Task: estimate the HSE06 on r2SCAN geometries result for a Zn atom (bonded to 4 O; 3.28 Å from the defect) at an O vacancy holding two H (charge +2; as one H on metal and a hydroxyl; the missing O was bonded to 2 In and 2 Zn; nearest metals Zn at 1.9 Å, Zn at 1.9 Å, In at 2.6 Å, In at 2.9 Å and Zn at 3.3 Å) in In-Zn-O in the amorphous phase (In:Zn at. ratio 1:5) (remark: such values missed their lab check; a learned potential made the glass).
Answer: C_Q (e²qQ/h) of ⁶⁷Zn 15.0 MHz

Q: What does hybrid DFT (HSE06) give for a Ca-for-Hf substitution neighboring a Cu interstitial in monoclinic HfO2 (P2_1/c) (most favourable atomic arrangement for each defect charge) (remark: not checked against measurements)?
A: The hydrostatic strain-induced shift in formation energy for charge state q = +1 at ΔV/V = -1.5%, with EF at the valence band maximum is 229 meV, the hydrostatic strain-induced shift in formation energy for charge state q = +1 at ΔV/V = +1.5%, with EF at the valence band maximum is -240 meV, the strain-induced shift in formation energy under -2% in-plane biaxial strain on (001), q = +1, EF = E_VBM is 435 meV, the strain-induced shift in formation energy under +2% in-plane biaxial strain on (001), q = +1, EF = E_VBM is -457 meV, the strain-induced shift in formation energy for charge state q = +1 with EF at the valence band maximum, uniaxial stress along [100], ε = -1% is 116 meV and the strain-induced shift in formation energy for charge state q = +1 with EF at the valence band maximum, uniaxial stress along [100], ε = +1% is -124 meV.

Task: estimate the r2SCAN ΔSCF on r2SCAN+rVV10 geometries result for a C atom (in C2F3O2; bonded to 3 F and C) of the adsorbed product of the step OH* + CF3COOH → O2CCF3* + H2O on hydroxylated rutile SnO2(110), with 4.7 terminal OH and 4.7 bridging OH per nm² (coverage 0.78 per nm²) (remark: not checked against measurements; the product may have lower forms).
Answer: C 1s BE shift (reference: C attached to C and 3 F in CF3COOH vapor) -1.89 eV, initial-state C 1s binding energy shift with respect to C bound to 3 F and another C in gaseous CF3COOH -0.68 eV and final-state contribution to the C 1s core-level shift relative to C bonded to 3 F and C in gas-phase CF3COOH -1.21 eV

Q: What does DFT (r2SCAN) give for an O atom (bonded to 1 In, 2 Ga and 1 Zn; 2.48 Å from the defect) at interstitial H (charge +1; as a hydroxyl; nearest metals Zn at 2.4 Å, Ga at 2.7 Å, Zn at 2.8 Å, Ga at 2.8 Å and Zn at 2.9 Å) in amorphous InGaZnO4 with a low mass density of 5.53 g cm⁻³ (remark: such values missed their lab check; a learned potential made the glass)?
A: The NQCC C_Q for ¹⁷O is -2.38 MHz and the EFG asymmetry parameter η is 0.18.

Q: What does PBEsol on r2SCAN geometries give for an Os-for-N substitution in WN (Pm-3m) (chemical-potential range limited by precipitation of the pure elements or by vacancies forming spontaneously, without other compounds as competing phases) (remark: not checked against measurements)?
A: The heat of solution of bulk osmium at the W-rich limit is 2.32 eV and the heat of solution of bulk osmium at the N-rich limit is 3.41 eV.

Task: estimate the r2SCAN+rVV10 with HSE06 band edges result for a Pb-for-Cd substitution in cadmoselite (CdSe) (remark: such peaks were too low in GaN).
Answer: luminescence band maximum for radiative capture of an electron by the defect with charge +1 0.66 eV

Task: estimate the RPBE result for Co_Si substitutional defect at the coincidence-site interface of tetragonal-phase WSi2(110) and Ti-terminated TiN(111) (interfacial solute density of one atom per 0.71 nm², 4:9 surface cells in coincidence at 0.2°, TiN side strained by 1.2% and 0.4%) (remark: the same calculation in r2SCAN missed its lab check; an idealized interface, with no sites tried inside the TiN; the conductor would break within itself first).
Answer: Rice-Wang change in work of separation per solute atom, solute on the WSi2 fracture surface (negative if embrittling) -0.83 eV

Task: estimate the r2SCAN-D4/SMD//B3LYP-D4 result for H3O⁺-assisted hydrolysis of SiH(OH)2–GeH3 (a cluster mimicking SiGe) at the Si–Ge bond in water (extra explicit waters: 3, etchant: 1 M, mechanism: associative, path: alternative to the lowest found) (remark: this method missed its lab check; a structure keeps a stray imaginary mode; probably too high, as the hydronium must stay beside the bond; ωB97M-V's barriers for Ge and SiGe are far above those from measured etch rates).
Answer: effective activation Gibbs energy at 25 °C (maximum rise above the lowest preceding minimum, reactants included) 123.7 kJ/mol

Q: What does r2SCAN+rVV10 give for the SnSSe/GaSe (top/bottom) heterobilayer, AbbA BcA, SnSSe layer sequence S-Sn-Se from below (stacking written from the bottom layer up, anion sites capitalized, lattice mismatch fully accommodated by strain) (remark: not checked against measurements)?
A: The vdW gap d_vdW (atomic plane to atomic plane) is 3.146 Å, the Δφ (electrostatic potential in vacuum, above minus below) is 196.9 mV, the rigid-layer shear mode frequency is 15.5 cm⁻¹, the rigid-layer breathing mode frequency is 27.0 cm⁻¹ and the net electron gain of the top layer from the bottom layer is 3.60 ×10¹² cm⁻².

Q: What does RPBE give for substitutional P on the Ru site at the Σ3 (112)[1-10] symmetric tilt grain boundary of CsCl-type RuAl (one solute per 0.87 nm² of boundary area) (remark: not checked against measurements)?
A: The minimum segregation energy over all sites, relative to a substitutional site in bulk RuAl (negative if bound) is -0.90 eV.

Q: What does rev-vdW-DF2 give for WS2 (P6_3/mmc) (2H, uniaxial tensile stress along [10-10])?
A: The tensile stress (true) at 30% extension is 27.6 GPa and the tensile stress (true) at 32.5% extension is 26.3 GPa.

Q: What does HISS give for an S-vacancy–2F complex near the interface of an amorphous HfO2 overlayer on monolayer WS2 (located in the single layer of WS2, 1.5 Å off interface #1) (remark: one site in one model; a metastable level in HSE06; includes a wider rearrangement of the stack; the same calculation in HSE06 missed its lab check)?
A: The ε(+1/0) − E_VBM (monolayer WS2) is 0.09 eV.

Task: estimate the r2SCAN+rVV10 result for a C atom (in CH3; bonded to 3 H, and to Ga of the surface) of reacted AlMe3 (split into C2H6Al (on Ga and O) and CH3 (on Ga)) on bare β-Ga2O3(010) (coverage 0.73 per nm²) (remark: the surface is metastable, as it has a lower form; other products may be lower).
Answer: bond length d(C-H) 1.09 Å, distance from adsorbate C to the bonded surface Ga atom 1.95 Å and vertical distance above the highest heavy atom of the adsorbate-free surface 1.8 Å

Q: What does DFT (r2SCAN) give for an O atom (bonded to 3 In and 1 Zn; 2.95 Å from the defect) at an O vacancy (charge +2; the missing O was bonded to 1 In and 2 Ga; nearest metals Ga at 1.7 Å, In at 2.4 Å, Ga at 2.9 Å, Ga at 3.0 Å and In at 3.4 Å) in amorphous 3:2:1 indium-gallium-zinc oxide (remark: such values missed their lab check; a learned potential made the glass; includes a lasting rearrangement of the glass)?
A: The NQCC C_Q for ¹⁷O is -1.91 MHz and the EFG asymmetry parameter η is 0.87.

Task: estimate the DFT (r2SCAN) result for LiF (Fm-3m) ([111] tensile deformation with full transverse and shear relaxation).
Answer: relative change in volume ΔV/V0 under 15% tensile strain 12.9 %

Task: estimate the DFT-PBEsol result for α-PbO2-type TiO2 with 1 Sr for Ti and 2 Ta for Ti in 16 formula units (lowest arrangement found, stress-free) (remark: the same calculation in r2SCAN+rVV10 missed its lab check; the rutile cell can't hold a distortion that may lower it; the α-PbO2-type cell is partly reconstructed; these methods wrongly put other TiO2 phases below rutile; the α-PbO2-type cell's phonons weren't tested).
Answer: energy difference ΔE relative to the rutile structure -55.0 meV per formula unit